## YIrAl (space group Imma, no. 74)
DFT (PBEsol) results
E_f: -0.84 eV per atom

## A15 Zr3Hg
SevenNet-0 (machine-learned potential) results
E_f: -0.13 eV per atom

## Cs2AgBi (space group Cmcm, no. 63)
MS2 results
remark: doubtful: it includes the strain energy of another functional's geometry
E_f: -0.30 eV per atom

## Al2LaSbO6 (space group P4/mmm, no. 123), m/n superlattice, m = 1, n = 1
DFT (PBEsol) results
E_f: -2.67 eV per atom

## WGe2 (space group I4/mmm)
PET-MAD-S 1.6 (machine-learned potential) results
E_f: 0.13 eV per atom

## In3GaTe2SeS (space group P3m1, no. 156), m/n superlattice, m = 3, n = 3
rev-vdW-DF2 results
E_f: -0.37 eV per atom

## TiWCo4 (space group F-43m)
r2SCAN meta-GGA results
remark: doubtful: it includes the strain energy of another functional's geometry
E_f: -0.03 eV per atom

## molybdenum diselenide, two-dimensional structure
DFT-LDA results
E_f: -0.69 eV per atom